bare W(110) surface, reaction [S]* + Hf(NMe2)4 → NMe2* + [S]Hf(NMe2)3* (Hf(NMe2)4 = tetrakis(dimethylamido)hafnium) at a full inhibitor layer of benzenethiol (bound by PhSH → C6H5* + S* + ½ H2; 2.0 per nm²), A = 1.48 nm² per cell; optB88-vdW//r2SCAN+rVV10 (remark: not checked against measurements); energy of the adsorbed products relative to the separated reactants -0.27 eV; net reaction energy with reactants and products at infinite separation 3.11 eV
Ti(NH₂)I₄* dissociation into TiI₄* and NH₂* on the N/Ti-terminated TiN(100) surface; r2SCAN+rVV10//rev-vdW-DF2 (remark: this method puts whole depositions too far uphill; an adsorbed state has a lower form, perhaps behind a barrier); ΔrE for separately adsorbed species 1.66 eV
cyclo[C(CH₂CH₂)CH(O)CHCHCHCH]* + O* → cyclo[C(CHCH₂)CH(O)CHCHCHCH]* + OH* on Ru(101̄5); r2SCAN+rVV10//rev-vdW-DF2 (remark: not checked against measurements); ΔrE for separately adsorbed species -0.22 eV
the reaction RhO(CH2CHCHCH2)* → RhO* + CH2CHCHCH2* on Rh(211); rev-vdW-DF2 (remark: this method puts whole depositions too far uphill); ΔrE for separately adsorbed species -0.46 eV
HCN* → CN* + H* on the Si-terminated tetragonal WSi₂(112) surface; r2SCAN+rVV10//rev-vdW-DF2 (remark: not checked against measurements; the surface itself rearranges); ΔrE for separately adsorbed species 0.04 eV
reaction Mo(NH3)* → Mo* + NH3* on Mo/N-terminated β-Mo2N(001); rev-vdW-DF2 (remark: this method puts whole depositions too far uphill; the program warned about an electronic state); ΔrE for separately adsorbed species 0.13 eV
the reaction SiBr3* → SiBr2* + Br* on Si-terminated TiSi(210) (axes b < c < a); RPBE//rev-vdW-DF2 (remark: not checked against measurements); ΔrE for separately adsorbed species -0.13 eV
N₂* dissociation to 2 N* on Mo(110) pre-covered with 10.7 F atoms/nm², in-plane cell area 1.12 nm²; optB88-vdW//rev-vdW-DF2 (remark: not checked against measurements; the layer rearranges into a higher form than its reference, and a lower one may exist; the layer has a lower arrangement that the search missed); ΔrE for separately adsorbed species -2.00 eV
hydroxylated anatase TiO2(001), with 4.7 terminal OH per nm², reaction O-TiCl3* + H2O → O-TiCl2(OH)* + HCl (co-reactant's ligand exchange; following O-H* + TiCl4 → O-TiCl3* + HCl; the grafted Ti is bonded to one O and one OH of the surface), 1.28 nm² cell; rev-vdW-DF2//r2SCAN+rVV10 (remark: not checked against measurements; other bonds change too); net reaction energy including product desorption, from separated reactants to separated products -0.15 eV
conversion of adsorbed CH₂CHCH₂ and adsorbed oxygen into adsorbed CH₂CCH₂ and adsorbed OH on Ir(111); rev-vdW-DF2 (remark: not checked against measurements); ΔrE for separately adsorbed species 0.21 eV
amorphous HfO₂ with 6.7 OH/nm², reaction O-H* + hexyne → O-(hexyne·H)* (hexyne = 3-hexyne), A = 1.19 nm² per cell; optB88-vdW//r2SCAN+rVV10 (remark: not checked against measurements; one patch of a glass that a learned potential made); energy of the adsorbed products relative to the separated reactants -1.92 eV
elementary step OC(O)CC(O)CFO* + * → OC(O)CC(O)CO* + F* on Cu(111); RPBE//rev-vdW-DF2 (remark: not checked against measurements); ΔrE for separately adsorbed species 0.75 eV
amorphous Si3N4 with 4.3 NH2 and 4.3 NH per nm², etch step (*N)3SiF + HF(g) + H2O(g) → (*N)2SiF2 + *NH + H2O(g) (HF breaking the Si-N back bond, with H2O as the proton's relay), at the Si that starts bonded to F at 1.61, N at 1.74, N at 1.74 and N at 1.75 Å, whose 1.74 Å bond breaks, 1.16 nm² cell; HSE06-D3(BJ)//r2SCAN+rVV10 with a ωB97M-V cluster correction (remark: not checked against measurements; its edge-sharing tetrahedra may be unusually reactive; one patch of a glass that a learned potential made; one site of one small amorphous model; the surface is metastable, as it has a lower form); reaction energy ΔEr (free reactants → free products) -1.14 eV; energy change on forming the adsorbed products from the separated reactants -1.79 eV; energy required to desorb the volatile reaction product 0.65 eV
IrF₆ + AlH₃ → IrF₅ + AlH₃F reaction with all species adsorbed on Al/Ir-terminated IrAl(110); rev-vdW-DF2 (remark: this method puts whole depositions too far uphill; the surface itself rearranges; a bond is so stretched that an adsorbate may be little more than its pieces); ΔrE for separately adsorbed species -3.27 eV
H* + Ti(CH₃)Br₃* → CH₄* + TiBr₃* on Al-terminated Al₃Ti(110); r2SCAN+rVV10//rev-vdW-DF2 (remark: this method puts whole depositions too far uphill; may include the slab's own magnetism; the program warned about an electronic state); ΔrE for separately adsorbed species -0.31 eV
bare Co(0001), reaction Hf(NMe2)4 → C8H23HfN4* + H* (by C-H scission; Hf(NMe2)4 = tetrakis(dimethylamido)hafnium) at a full inhibitor layer of aniline (bound by aniline → C6H6N* + ½ H2; 2.0 per nm²), less one molecule per cell,, 1.47 nm² cell; r2SCAN+rVV10 (remark: not checked against measurements; no path to this product was searched); energy of the adsorbed products relative to the separated reactants -1.83 eV
Si(100)-(2×1), with one F on each dimer atom, etch step (*Si)2GeF2 → the surface without it + GeF2(g) (GeF2 leaving; once the site has reacted with 1 F2; Ge in place of the reacting Si atom), 1.18 nm² cell; HSE06-D3(BJ)//r2SCAN+rVV10 (remark: r2SCAN+rVV10 missed its lab check on desorption); ΔE_rxn including desorption of the products 2.41 eV; desorption energy of the gaseous reaction product 0.58 eV
amorphous SiO₂ slab with a surface OH density of 4.1 nm⁻² bearing the O-Ru(CO)₃(tmm·H)* species from addition of Ru(tmm)(CO)₃ to O-H*, reaction Ru(CO)3(tmm·H)* + H2 → Ru(CO)2(tmm·H)(H2)* + CO, A = 1.45 nm² per cell; r2SCAN+rVV10 (remark: not checked against measurements; one patch of a glass that a learned potential made; the slab has a lower form); energy of the adsorbed products relative to the separated reactants 0.92 eV; net reaction energy with reactants and products at infinite separation 1.09 eV; reaction energy for desorption of the gaseous product 0.17 eV
SiCl₃I* → SiCl₃* + I* on the Si-terminated tetragonal MoSi₂(112) surface; optB88-vdW//rev-vdW-DF2 (remark: not checked against measurements); ΔrE for separately adsorbed species -1.60 eV
Ti(CH₃)Cl₃* → Ti(CH₃)Cl₂* + Cl* on C49 TiSi₂(021) (Si-terminated, a < c < b setting); r2SCAN+rVV10//rev-vdW-DF2 (remark: this method puts whole depositions too far uphill; the surface itself rearranges); ΔrE for separately adsorbed species -1.61 eV
reaction Ru(Cp)* → Ru* + (Cp)* on Al-terminated RuAl(100); optB88-vdW//rev-vdW-DF2 (remark: this method puts whole depositions too far uphill); ΔrE for separately adsorbed species 1.34 eV
hydrogenated amorphous silicon carbide (SiC:H) with 42% H (modelled as Si40C44H60), reaction Si-Si + H2O → Si-OH + H-Si of one molecule with one Si-Si bond, lowest found in a search over such bonds; r2SCAN+rVV10 (remark: this method missed its lab check on reaction energies; the glass is a bond-switching model); energy of the product minus that of the free molecule plus the empty glass -1.60 eV
AlH(CH₃)₂Cl + RhCl₂ → Al(CH₃)₂Cl + RhHCl₂ reaction with all species adsorbed on Al/Rh-terminated RhAl(110); RPBE//rev-vdW-DF2 (remark: this method puts whole depositions too far uphill; a bond is so stretched that an adsorbate may be little more than its pieces); ΔrE for separately adsorbed species 0.37 eV
SiCl₂CH₃(a) → SiClCH₃(a) + Cl(a) on NiSi(111)-Ni/Si; RPBE//rev-vdW-DF2 (remark: not checked against measurements); ΔrE for separately adsorbed species -0.49 eV
CH₃OH* → CH₃* + OH* on Al-terminated θ-CuAl₂(001); optB88-vdW//rev-vdW-DF2 (remark: not checked against measurements); ΔrE for separately adsorbed species -1.78 eV
the reaction SiF2* → SiF* + F* on Si-terminated NiSi2(111); RPBE//rev-vdW-DF2 (remark: not checked against measurements); ΔrE for separately adsorbed species -0.01 eV
CH₃C(O)CHC(CH₂)O(a) → CH₃CCHC(CH₂)O(a) + O(a) on CoAl(110)-Al/Co; optB88-vdW//rev-vdW-DF2 (remark: not checked against measurements); ΔrE for separately adsorbed species -0.35 eV
Cu₂O(100) with 5.6 bridging OH/nm² (model of native copper oxide), reaction O-H* + MoF6 → O-MoF5* + HF, A = 1.43 nm² per cell; HSE06-D3(BJ)//r2SCAN+rVV10 (remark: not checked against measurements; a structure isn't fully relaxed; its electronic state is in doubt); net reaction energy with reactants and products at infinite separation -1.37 eV; reaction energy for desorption of the gaseous product 0.58 eV
a-WO₃ with 4.1 OH/nm² (W native oxide model), reaction C2H3O2* + H* → AcOH at a full inhibitor layer of acetic acid (bound by AcOH + OH* → C2H3O2* + H2O; 3.4 per nm²), A = 1.46 nm² per cell; optB88-vdW//r2SCAN+rVV10 (remark: r2SCAN+rVV10 missed its lab check on layers' densities and losses; one patch of a glass that a learned potential made); energy of reaction to the adsorbed products 0.62 eV; reaction energy after desorption of the gaseous product 1.44 eV; reaction energy for desorption of the gaseous product 0.82 eV
hydroxylated monoclinic ZrO₂(1̄11) with 4.5 bridging OH/nm², reaction O-H* + O-Zr(C5H5)(NMe2)2* → (O)2Zr(C5H5)(NMe2)* + HNMe2 (later ligand exchange; following O-H* + ZrCp(NMe2)3 → O-Zr(C5H5)(NMe2)2* + HNMe2; the grafted Zr is bonded to two O of the surface), A = 1.33 nm² per surface cell; rev-vdW-DF2//r2SCAN+rVV10 (remark: not checked against measurements; may be largely strain); overall reaction energy, products separated 0.43 eV; surface reaction energy excluding product desorption 0.03 eV; energy cost of desorbing the gaseous product from the surface 0.40 eV
H/Ge(001)-(2×1) with ε∥ = +1.5%, reaction H* + H* → H2(g) (recombinative desorption; both atoms leave one Ge atom) with both atoms from the first of two neighbouring top atoms that aren't dimerised (GeH-H and GeH-H), A = 2.64 nm² per surface cell; ωB97M-V//r2SCAN+rVV10 with a CCSD(T) cluster correction (remark: not checked against measurements); overall reaction energy, products separated 1.16 eV; surface reaction energy excluding product desorption 1.19 eV
Ta(CH₃O)₄* dissociation to Ta(CH₃O)₃* + CH₃O* on Al₃Ta(110)-Al; RPBE//rev-vdW-DF2 (remark: this method puts whole depositions too far uphill); ΔrE for separately adsorbed species 0.22 eV